Compound & Symmetry & Case & Method & Remark & Result \\
\hline
AgNCO & R3m, no. 160 & - & GW (G0W0 from r2SCAN) & - & calculated band-gap energy 3.9 eV \\
MoCu₃Co₂ & P6̄m2, no. 187 & - & LDA & - & N(E) within ~0.2 eV of EF 1.096 states/eV per atom; spin polarization around the Fermi energy -48.13 %; largest local magnetic moment (spin contribution) 1.518 μB; mL (most magnetic element) 0.088 μB \\
Sc₂Pt₂Al & Immm, no. 71 & - & OFR2 & - & N(E) within ~0.2 eV of EF 0.641 states/eV per atom \\
TlGaF₆ & R3̄, no. 148 & -1.5% isotropic strain within the (0001) plane & revM06 & - & calculated band-gap energy 7.3 eV \\
Ru₂CoAl & P4/mmm, no. 123 & - & r2SCAN & - & volume per atom 13 Å³ per atom \\
HfFeIr₆ & Fm3̄m, no. 225 & in the HfTaIr₆ lattice & r2SCAN & - & mean distance to the closest neighbouring atom 2.773 Å; average distance from the Fe site to its 12 nearest neighbors 2.773 Å \\
CuTiO₃ & Pnma, no. 62 & - & PET-OMat-S (machine-learned potential) & - & volume per atom 10 Å³ per atom \\
PtAlO4 & P-421m & - & PBEsol & - & N(E) within ~0.4 eV of EF 0.448 states/eV per atom; ΔE relative to the I41md configuration 4.264 meV/atom \\
GdCoAl₅ & P4/mmm, no. 123 & - & PET-OMat-S (machine-learned potential) & without LO-TO splitting & ω_max(Γ) 375 1/cm \\
Sr₅Ga₅Pb & P6̄m2, no. 187 & - & MS-PBEl & doubtful: it includes the strain energy of another functional's geometry & heat of formation -0.5 eV/atom \\
In3Ga4P3As4 & R3m & - & r2SCAN & - & heat of formation -0.4 eV/atom \\
MgZrAu & P-62m & - & PBEsol & without LO-TO splitting & ω_max(Γ) 313 1/cm \\
LuSe₅ & Cmcm, no. 63 & -3% isotropic strain within the (010) plane & r2SCAN+D3(BJ) & - & longest Se bond length in the first coordination shell 2.981 Å; out-of-plane strain normal to (010) 0.875 % \\
Fr₃CuAg₂Bi₂ & C2/m, no. 12 & - & PBEsol & - & heat of formation -0.1 eV/atom \\
Pb3O4 & Pbam & +1% uniaxial strain along [100], other dimensions held & SOGGA11 & - & reciprocal of the direction-averaged inverse hole effective mass 0.844 m₀ \\
Pd₂Se₃ & R3̄m, no. 166 & - & PET-OMat-S (machine-learned potential) & doubtful: it includes the strain energy of another functional's geometry & heat of formation -0.3 eV/atom \\
LiH3NI & P21 & - & DD-RSH-CAM & - & calculated band-gap energy 6.7 eV \\
Cd₃Mg₃SSe₅ & P3m1, no. 156 & - & PET-OMat-S+D3(BJ) (machine-learned potential) & - & volume per atom 27 Å³ per atom \\
NbCu₄ & R3̄m, no. 166 & - & PBEsol+DMFT & - & highest long-lived on-site d-electron moment in the paramagnetic (PM) phase 0.132 μB; highest instantaneous on-site magnetic moment of the d electrons 1.738 μB; mass enhancement m*/m 1.047 \\
Sr₃Al₃Ge₂TaO₁₄ & P321, no. 150 & - & SevenNet-0+D3(BJ) (machine-learned potential) & - & lowest q = 0 optical phonon frequency ν_opt (minus sign if imaginary) 70.04 1/cm \\
CSi₄ & Imm2, no. 44 & - & r2SCAN & - & K0 117 GPa \\
Ti₄Ru₂NiAl₉ & P4mm, no. 99 & +2% axial strain in the [001] direction & HSE06 & - & calculated band-gap energy 0.0 eV \\
Mg₄S₂SeTe & I4̄2m, no. 121 & - & HSE06 & - & calculated lowest direct bandgap 3.185 eV \\
CrO₂ & R3m, no. 160 & - & HSE06 & - & calculated band-gap energy 0.6 eV \\